{"compound": "RbKSbF5", "space_group": "Cmcm, No. 63", "method": "HSE06", "calculated lowest direct bandgap [eV]": 6.21, "calculated band gap with SOC [eV]": 6.04, "calculated direct band gap with SOC [eV]": 6.18}
{"compound": "Pb(XeF2)3(AsF6)2", "space_group": "C2/m, No. 12", "method": "r2SCAN + SOC", "magnitude of the valence-band spin splitting [meV]": 0.00, "valence-band spin-splitting strength α_v [eV Å]": 0.00, "spin splitting of the conduction band [meV]": 0.00, "CB spin-splitting coefficient α [eV Å]": 0.00}
{"compound": "Li3Mg2US6", "space_group": "C2/m, No. 12", "method": "r2SCAN", "energy above hull (E_hull) [meV atom⁻¹]": 0.0, "cohesive energy [eV per atom]": 4.25, "crystallographic density D_x [g/cm^3]": 3.75, "E_form (SOC) [eV per atom]": -1.651}
{"compound": "K2U2ZrSe6", "space_group": "C2/m", "method": "r2SCAN+rVV10", "occupation n_4p per Se atom": 4.6, "band center ε_4p − E_F of occupied Se states [eV]": -3.47}
{"compound": "CsCuAs", "space_group": "C2/m, No. 12", "method": "r2SCAN+rVV10", "stiffness matrix element C46 [GPa]": 5.2}
{"compound": "Sc8P4Se3", "space_group": "C2/m", "method": "r2SCAN", "Bader partial charge averaged over Sc sites [e]": 1.54, "Bader partial charge averaged over P sites [e]": -1.94, "Bader partial charge averaged over Se sites [e]": -1.53}
{"compound": "Cu(O2)F", "space_group": "C222_1, No. 20", "method": "r2SCAN+rVV10", "plasma energy [eV]": 1.12, "Fermi-surface rms average of v_F [×10⁵ m/s]": 2.03, "ρ_0λ product [×10⁻¹⁶ Ω m²]": 83.3, "lowest free-carrier plasma energy [eV]": 1.01, "maximum Drude plasma frequency [eV]": 1.21, "ρλ product along the best axis [×10⁻¹⁶ Ω m²]": 64.5}
{"compound": "CaV2Ir2", "space_group": "I4/mmm, No. 139", "method": "r2SCAN", "Ca 3d PDOS at E_F (states/eV/Ca atom)": 0.26, "V 3d PDOS at E_F (states/eV/V atom)": 0.82, "Ir 5d PDOS at E_F (states/eV/Ir atom)": 0.20}
{"compound": "Sr3Ag2Au", "space_group": "Cmmm", "method": "r2SCAN", "wavelength of the reflectance dip [nm]": 660, "reflectivity at the dip wavelength [%]": 39}
{"compound": "AgAsOF4", "space_group": "P2_1/c, No. 14", "method": "r2SCAN", "Bader partial charge averaged over Ag sites [e]": 0.86, "Bader partial charge averaged over As sites [e]": 3.11, "Bader partial charge averaged over O sites [e]": -1.16, "Bader partial charge averaged over F sites [e]": -0.70}
{"compound": "CrRh4", "space_group": "I4/m, No. 87", "method": "r2SCAN", "stiffness matrix element C16 [GPa]": -33.0}
{"compound": "ZrMoO4", "space_group": "I4_1/amd, No. 141", "method": "r2SCAN+U", "effective hole mass parallel to the ab plane [m₀]": 2.4, "hole effective mass along the c axis [m₀]": 1.6}